Calculated properties

Calculations on the CF$_{2}$I + Cl⁺ + 2e⁻ channel in the electron ionization of gas-phase CF$_{2}$ClI with CCSD(T)//ωB97X-D3(BJ) yield a minimum energy thermochemically required for the reaction at 0 K of 16.26 eV.

Calculations on dissociative electron ionisation of an isolated SnH(SiH$_{3}$) molecule into Sn(SiH$_{3}$)⁺, atomic hydrogen and 2 outgoing electrons with B2GP-PLYP-D3(BJ)//ωB97X-D3(BJ) (remark: not checked against measurements) yield a minimum energy thermochemically required for the reaction at 0 K of 9.56 eV.

With PBE0-D3(BJ)//ωB97X-D3(BJ), we obtain for the gas-phase dissociative ionization e⁻ + WO2(OMe)2 → WO2(OMe) + OCH3⁺ (rearranged) + 2 e⁻ (remark: not checked against measurements) a minimum energy thermochemically required for the reaction at 0 K of 11.85 eV.

With ωB97M-V//ωB97X-D3(BJ), we obtain for the gas-phase dissociative electron attachment e⁻ + Hf(NCO)3 → Hf(NCO)2⁻ + NCO (remark: not checked against measurements) a minimum energy thermochemically required for the reaction at 0 K of 3.95 eV.

With ωB97M-V//ωB97X-D3(BJ), we obtain for the gas-phase DEA reaction HOCl + e⁻ → ClO + H⁻ (remark: not checked against measurements) a minimum energy thermochemically required for the reaction at 0 K of 3.22 eV.

Calculations on the gas-phase dissociative ionization e⁻ + TeHBr → TeBr⁺ + H + 2 e⁻ with r²SCAN-D4//ωB97X-D3(BJ) (remark: not checked against measurements) yield a minimum energy thermochemically required for the reaction at 0 K of 11.08 eV.

With CCSD(T)//ωB97X-D3(BJ), we obtain for the reaction Ni(CO)$_{2}$(OH$_{2}$)(g) + e⁻ → Ni(CO)$_{2}$⁻(g) + H$_{2}$O(g) (remark: not checked against measurements; some of this molecule's thresholds have a large triples correction; spin-contaminated) a minimum energy thermochemically required for the reaction at 0 K of 0.26 eV.

Calculations on dissociative electron ionisation of an isolated VOF$_{3}$ molecule into VOF$_{2}$⁺, atomic fluorine and 2 outgoing electrons with ωB97M-V//ωB97X-D3(BJ) (remark: not checked against measurements) yield a minimum energy thermochemically required for the reaction at 0 K of 15.25 eV.

Calculations on the gas-phase dissociative electron attachment e⁻ + AlH2(iBu) → AlH(iBu) + H⁻ with ωB97M-V//ωB97X-D3(BJ) (remark: not checked against measurements) yield a minimum energy thermochemically required for the reaction at 0 K of 2.89 eV.

With PBE0-D3(BJ)//ωB97X-D3(BJ), we obtain for the polar dissociation of an isolated ScF$_{3}$ molecule to ScF$_{2}$⁺ and F⁻ by electron impact (remark: not checked against measurements) a minimum energy thermochemically required for the reaction at 0 K of 10.44 eV.

Calculations on the polar dissociation of an isolated CH$_{2}$I$_{2}$ molecule to CHI$_{2}$⁺ and H⁻ by electron impact with PBE0-D3(BJ)//ωB97X-D3(BJ) (remark: not checked against measurements) yield a minimum energy thermochemically required for the reaction at 0 K of 11.16 eV.

Calculations on the gas-phase dissociative ionization e⁻ + HfCpH → HfCp⁺ + H + 2 e⁻ with B2GP-PLYP-D3(BJ)//ωB97X-D3(BJ) (remark: not checked against measurements; a ground state's spin is unsure; a structure keeps a stray imaginary mode) yield a minimum energy thermochemically required for the reaction at 0 K of 8.96 eV.

With CCSD(T)//ωB97X-D3(BJ), we obtain for the gas-phase dissociative electron attachment e⁻ + SiH3(OSiMe3) → SiH2(OSiMe3)⁻ + H (remark: not checked against measurements) a minimum energy thermochemically required for the reaction at 0 K of 2.61 eV.

With ωB97M-V//ωB97X-D3(BJ), we obtain for the gas-phase ion-pair formation e⁻ + SiCl(OMe) → Si(OMe)⁺ + Cl⁻ + e⁻ (remark: not checked against measurements) a minimum energy thermochemically required for the reaction at 0 K of 7.19 eV.

With r²SCAN-D4//ωB97X-D3(BJ), we obtain for the gas-phase dissociative ionization e⁻ + SnCl3(NC4H8) → SnCl2(NC4H8)⁺ + Cl + 2 e⁻ (ligand: pyrrolidino) (remark: not checked against measurements) a minimum energy thermochemically required for the reaction at 0 K of 11.10 eV.

Calculations on the gas-phase dissociative electron attachment e⁻ + InH2(OEt) → InH2 + OEt⁻ with PBE0-D3(BJ)//ωB97X-D3(BJ) (remark: not checked against measurements) yield a minimum energy thermochemically required for the reaction at 0 K of 1.65 eV.